monoclinic RbAg2F4 (C2/c) by r²SCAN shifted to the HSE06 gap → static refractive index n(0) 1.94, ε∞ 3.76, 589 nm refractive index 1.20, long-wavelength refractive-index anisotropy 0.435, Δn(589 nm) 0.630, direct absorption edge (α = 1 μm⁻¹) 1.77 eV
monoclinic Pd6Si5 (P21/m) by DFT (r2SCAN) → bulk modulus B 160 GPa
orthorhombic CaAu (Pnma) by DFT (r2SCAN) → Fermi-level density of states g(EF) in the presence of SOC 0.53 per eV per atom
CrCoIr2 (Pmm2) by DFT (r2SCAN) → Fermi-level density of states g(EF) in the presence of SOC 0.75 per eV per atom, cohesive energy with SOC 5.30 eV per atom
La2Mn3RhP4 (P-4m2) by DFT (r2SCAN) → E_form -1.07 eV per atom
PbCuTe2O7 (Pbcm) by DFT (r2SCAN) → magnitude of the Cu spin magnetic moment with spin-orbit coupling 0.66 Bohr magnetons
RaPbBr4 (P4/mmm) by r²SCAN+rVV10 → in-plane electron effective mass m*ab 0.30 m_0, c-axis electron effective mass 1.1 m_0
orthorhombic Mg5NiPt6 (Immm) by DFT (r2SCAN) → single-crystal elastic constant C44 89.4 GPa, single-crystal elastic constant C55 96.0 GPa, single-crystal elastic constant C66 88.8 GPa
monoclinic Ba3Sr2CaO6 (C2/m) by DFT (r2SCAN) → m*h (3° off [10−1]) 0.94 m_0, m*h (3° off [101]) 4.2 m_0, hole effective mass along the b axis 8.7 m_0
cubic TaFeRu2 (Fm-3m) by DFT (r2SCAN) → E_form -0.31 eV per atom
Pt2Bi3 (R-3c) by r²SCAN+rVV10 → volume per atom 25.6 Å³/atom
monoclinic NaLi2BO3 (P21/c) by DFT (r2SCAN) → pressure derivative of the band gap 65.5 meV/GPa, calculated derivative of the band gap with respect to ln V -4.48 eV, calculated change in the smallest direct energy gap per unit volumetric strain -4.84 eV, bulk modulus 68.4 GPa
Zr2ZnIn3 (Cmmm) by DFT (r2SCAN) → absorption cross section per particle volume (C_abs/V) for a small sphere immersed in water, 400 to 700 nm 12 μm²/μm³, absorption cross section per particle volume (C_abs/V) for a small sphere immersed in water, 700 to 1350 nm 5.5 μm²/μm³
monoclinic BaGa2UBr8 (P2/m) by r²SCAN+U → hull distance 134 meV/atom, D_calc 4.09 g/cm3
orthorhombic CoRuIr (Cmcm) by DFT (r2SCAN) → volume per atom 13.0 Å³/atom
rhombohedral K2Pd3PtSe6 (R-3m) by r²SCAN+rVV10 → hull distance 0.0 meV/atom, cohesive energy per atom 3.83 eV per atom, D_calc 5.97 g/cm3, ΔEf with SOC -0.700 eV per atom